dielectric-dependent range-separated hybrid r2SCAN predicts that iron atom replacing sulfur in a free-standing 2H-MoS2 monolayer has a most stable charge with Fermi level in mid gap of 0.00 e, a highest stable charge of 1 e and a lowest stable charge of -1 e.